Si$_4$BiAs$_5$ in P$\bar{3}$m1, No. 164 / DFT (r2SCAN) / mass density: 4.49 g cm⁻³ / decomposition energy (negative if stable): 59 meV per atom / E$_{coh}$ per atom: 3.58 eV/atom